YGeTe4 [P4/nmm, tetragonal] by optB86b-vdW -> calculated density 6.38 g/cc, energy relative to the most stable decomposition products 16 meV atom⁻¹, DOS(EF) 0.19 per eV per atom
(101)-oriented Cu2HgSiSe4 surface [I-42m, tetragonal] by r2SCAN -> surface energy γ 0.37 J m-2
Ac2Cd3Al5 [P-4m2, tetragonal], spin-orbit: if heavy by the Boltzmann equation for a metal (on r2SCAN's electron-phonon coupling, with PBEsol's spin-orbit correction) -> phonon-limited electrical resistivity at 300 K (r2SCAN, including any spin-orbit correction) 22.87 μΩ cm, phonon-limited resistivity at 300 K along the most conductive direction (r2SCAN, with any spin-orbit correction) 18.84 μΩ cm, r2SCAN electrical resistivity anisotropy ratio (max/min, including any SOC correction) 2.12, r2SCAN electron mean free path at 300 K, including any spin-orbit correction 13.4 nm, electron momentum relaxation time at 300 K (Drude model) 16.5 fs, electrical resistivity of a square nanowire 8 nm wide at 300 K (r2SCAN, with any SOC correction) 49.1 μΩ cm
Y2Mo2O7 [I41/a, tetragonal] by r2SCAN+U -> mean linear CTE at 300 K (r2SCAN+U, full QHA) 10.4 ppm/°C, fraction of the positive contribution to thermal expansion canceled by modes with negative Grüneisen parameters at 300 K (r2SCAN+U) 0.00 %
Tl5SrTiNbSe8 [P21, monoclinic] by r2SCAN+rVV10 -> volume 30.4 Å3/atom
InO [I4/mmm, tetragonal] by r2SCANh -> formation energy -1.55 eV per atom
NaMg4V3O12 [I-42d, tetragonal] by r2SCAN, of the electrons alone, at long wavelengths -> birefringence Δn 0.072, optical index n 1.859
Sr3PbTe4 [R-3m], temperature: 600, bands: hse06, doping: 21 by r2SCAN's bands fitted to HSE06's (with spin-orbit coupling) -> band gap Eg used in the calculation (HSE06 including spin–orbit interaction, overlap counted as negative) 1.54 eV